{"compound": "H-covered Cu(100) at a coverage of 11.8 H atoms/nm², starting from the clean surface", "system": "removal of one surface atom as Cu(g), surface area of 1.01 nm² per cell", "method": "r2SCAN+rVV10", "remark": "not checked against measurements; an upper bound", "lowest-energy removal cost among the sites examined, any ligands taken off the surface [eV]": 4.34}
{"compound": "amorphous-phase InGaZnO4", "system": "Ga atom (bonded to 4 O; 3.92 Å from the defect) at an O vacancy holding two H (charge 0; as two H on metals; the missing O was bonded to 2 Ga and 1 Zn; nearest metals Ga at 1.9 Å, Zn at 2.1 Å, Ga at 2.5 Å, Ga at 3.1 Å and Zn at 3.4 Å)", "method": "LAK on r2SCAN geometries", "remark": "such values missed their lab check; a learned potential made the glass", "nuclear quadrupole coupling constant C_Q of ⁷¹Ga [MHz]": -10.1}
{"compound": "bare Mo(110)", "system": "reaction Mo(NMe2)4 → C8H23MoN4* + H* (by C-H scission; Mo(NMe2)4 = tetrakis(dimethylamido)molybdenum) at a full inhibitor layer of bis(dimethylamino)dimethylsilane (bound by SiMe2(NMe2)2 → SiC6H17N2* + ½ H2; 2.0 per nm²), 1.54 nm² cell, gas at 10 Pa", "method": "transition-state theory on r2SCAN+rVV10", "remark": "not checked against measurements; the inhibitors move aside, over an unknown barrier; with estimated vibrations", "Arrhenius activation energy referenced to the adsorbed state at 250 °C [eV]": 1.49, "base-10 logarithm of the Arrhenius A factor for reaction from the adsorbed precursor state in s⁻¹ at 250 °C": 9.4, "log10 of the first-order rate constant for reaction of the adsorbed species, in s⁻¹, at 250 °C": -4.9, "log10 of the reactive sticking coefficient at 250 °C": -19.4}
{"compound": "interstitial hydrogen near the interfaces of Si3N4 with the two polar faces of GaN", "system": "2.5 Å into the amorphous Si3N4 from interface 2, the N face, (000-1), of GaN against Si3N4, bonded to 1 N at charge +1, bonded to 1 Si at charge -1, Fermi level at the VBM of GaN, against H2 molecules", "method": "hybrid DFT (HSE06)", "remark": "one site in one model; the H stays a proton, with its electrons on the stack's own atoms; not checked against measurements", "formation energy, charge state 0 [eV]": 0.57}